Calculated properties

1. monoclinic ZrO2 (space group P21/c), Ce on Zr's site: DD-RSH-CAM distance between Ce and its nearest neighbor O in the +2 charge state 2.13 Å, cerium displacement from the lattice site in the +2 charge state 0.22 Å, distance between Ce and its nearest neighbor O in the 0 charge state 2.13 Å, cerium displacement from the lattice site in the 0 charge state 0.05 Å, distance between Ce and its nearest neighbor O in the -1 charge state 2.24 Å, cerium displacement from the lattice site in the -1 charge state 0.10 Å
2. monoclinic HfO2, Ce-for-Hf substitution: DD-RSH-CAM (remark: this charge state isn't settled) distance between Ce and its nearest neighbor O in the +2 charge state 2.11 Å, cerium displacement from the lattice site in the +2 charge state 0.21 Å, distance between Ce and its nearest neighbor O in the 0 charge state 2.13 Å, cerium displacement from the lattice site in the 0 charge state 0.05 Å, distance between Ce and its nearest neighbor O in the -1 charge state 2.21 Å, cerium displacement from the lattice site in the -1 charge state 0.10 Å